| Formula | Symmetry | System | Functional | Result |
|---|---|---|---|---|
| SrZrFe4Ge4 | C2/m, #12 | without spin polarization | GGA-PBEsol | unit-cell edge length a 11.00 angstrom; b-axis lattice constant 4.139 angstrom; c-axis length 7.388 angstrom; density 7.339 g/cc; ⟨d_NN⟩ 2.414 angstrom |
| W2Mo5Co | Pmmm, #47 | - | GGA-PBEsol | lowest zone-centre optic mode frequency (negative when imaginary) 87.48 cm-1 |
| CsScH2P2O8 | P21/c, #14 | [100] axis strained uniaxially by +1.5% | GGA-PBEsol | ΔE vs. the undeformed cell 0.745 meV/atom; applied uniaxial stress (σ > 0 for tension) 1.272 GPa |
| Hf2Mn3Fe | R-3m, #166 | biaxially strained by +1.5% in the (10-10) plane | SevenNet-l3i5 (machine-learned potential) | mean atomic volume 14.5 Å³/atom |
| tantalum pentoxide (Ta2O5) | P-1, #2 | lattice fixed to that of V2O5 | r2SCAN+D3(BJ) | electron band mass 0.87 m₀ |
| AgCu2LaBi2 | P-3m1, #164 | - | MACE-MPA-0 (machine-learned potential) | lowest zone-centre optic mode frequency (negative when imaginary) 39.67 cm-1 |
| Mo5Ge3 | I4/mcm, #140 | [100]–[001] shear strain: +2.25% | HISS | average DOS within approximately ±0.4 eV of the Fermi level 0.470 states/eV per atom |
| Pt3In2 | P63/mmc, #194 | -3% strain along the [1-100] axis, no transverse cell relaxation | r²SCAN | ΔE vs. the undeformed cell 16.01 meV/atom; applied uniaxial stress (σ > 0 for tension) -9.612 GPa |
| Bi2OTe2 | P4/nmm, #129 | under an applied pressure of 2 GPa | PET-MAD-S 1.6+D3(BJ) (machine-learned potential) | mean atomic volume 26.9 Å³/atom |
| CaAl2As2 | P63/mmc, #194 | - | evGW0@r2SCAN | calculated minimum direct energy gap 2.143 eV |
| Rb2NaTa3S9 | P-3m1, #164 | - | SevenNet-0 (machine-learned potential) | elastic constant C44 36.57 GPa; isotropic Poisson ratio (VRH) 0.310; polycrystalline longitudinal elastic wave velocity v_l 4.751 km s⁻¹; v_t (polycrystal) 2.491 km s⁻¹; Debye characteristic temperature from elastic data 292.8 K |
| C6H8N2O2Se | P21/c, #14 | - | HSE06+D3(BJ) | calculated minimum direct energy gap 3.875 eV |